- an O vacancy holding one H in amorphous In-Si-Zn oxide (In:Si:Zn = 3:1:2): DD-PBE0 (remark: a learned potential made the glass; not checked against measurements) standard deviation over sites of the reaction energy per H of filling the vacancy from H2 gas (charge 0 when empty and +1 when filled, Fermi level at the conduction band minimum) 0.60 eV, standard deviation over sites of the reaction energy per H of filling the vacancy from H2 gas (charge +2 when empty and +1 when filled, Fermi level at the conduction band minimum) 0.37 eV